First-principles data

PBEsol with each end's own U and V gives LiFePO4 (Pnma) (element: Li) a mean voltage for removing all the Li, by PBEsol+U+V of 3.38 V.